Calculated properties

At the PBE level, the TiC/HfO2 (2.2 nm)/SiO2 (0.4 nm) gate stack with 1 Al in the cap plane, 3 vacancies in the oxygen plane, 4 vacancies in the contact plane and 3 O in the second plane shows a work of separation of 8.91 J/m2.
At the r2SCAN+rVV10 level, rhombohedral BiIO6 (R-3) shows an atomic volume of 12 Å³ per atom.
According to VASP (PBE-D3), ATO-framework SiO2 at T = 335 K and P = 8 bar (20% Xe/Kr feed, P_des = 0.02 bar) has a cyclic working capacity of 0.658 mmol/g.
According to r2SCAN+rVV10, tetragonal NdMgSnSb (P4/nmm) has a ΔEf of -0.8 eV atom⁻¹.
According to r2SCAN+rVV10, cubic Pb2ZnTeO6 (Fm-3m) has a maximum eigenvalue of the hole effective-mass tensor of 1.27 m₀, a splitting between the top two valence bands at the VBM of 0.03 eV, a minimum interband spacing to the next-higher band over near-edge electron states of 4.99 eV and a minimum splitting between the top two valence bands near the VBM of 0.00 eV.
At the PBE level, Al3Sc with 1% Re for Sc shows an anti-phase boundary (APB) energy on the primary slip plane of 484 mJ/m², an antiphase boundary energy γ_APB in the cross-slip plane of 316 mJ/m², a relative change in unit-cell parameter caused by the solute of -0.217 % and a site-exchange energy of 0.62 eV.
According to r2SCAN, orthorhombic Ba4Pd3As3 (Amm2) has a density of 6.39 g/cc, a cohesive energy of 3.96 eV atom⁻¹ and a N(EF) of 0.322 per eV per atom.
According to our DFT code (PBEsol), HfO2: polar orthorhombic HfO2 with 1 N, 1 Y and 1 H added, and 1 Hf and 1 O removed, in charge state −1, structure d422b7 has an energy referenced to the starting point of -0.70 eV.
According to r2SCAN, orthorhombic Nb8P8HS8 (Cmmm) (non-spin-polarized) has a density of 5.13 g/cc, a cohesive energy of 5.03 eV atom⁻¹ and a N(EF) of 0.616 per eV per atom.
At the DFT code (PBE) level, the ruthenium Σ7(21-30) grain boundary co-doped with boron and zirconium shows a GB energy of -0.225 J/m2, a work of separation of 4.85 J/m2 and a grain-boundary embrittlement energy E_emb of 0.108 eV per solute.
According to r2SCAN, MgZnO2 (I41/amd) has a density of 5.31 g/cc, an energy above the convex hull of competing phases of 46 meV atom⁻¹ and a cohesive energy of 4.47 eV atom⁻¹.
At the r2SCAN+rVV10 level, the PbFCl-type lanthanum fluorosulfide (2 1 1) surface shows a surface energy γ of 1.0 J/m2.
According to r2SCAN+rVV10, tetragonal sodium thioantimonate (P-421c) has a density of 2.92 g/cc, an energy above the convex hull of competing phases of -20 meV atom⁻¹ and a cohesive energy of 3.26 eV atom⁻¹.
At the r2SCAN+rVV10 level, Te2Br (P4/nmm) shows a ΔEf of -0.1 eV atom⁻¹. In the lab, Te2Br (phase not stated) shows a formation enthalpy of -48.22 kJ/mol (298.15 K, e.m.f.).
According to r2SCAN, trigonal Si2O(BO3)2 (P-3) has a ΔEf of -2.8 eV atom⁻¹.
According to PBE segregation energy in McLean's isotherm, Al with 0.17% Y, 80 nm grains and Σ5(310) boundaries has an in-grain solute concentration cg of 0.010 at%.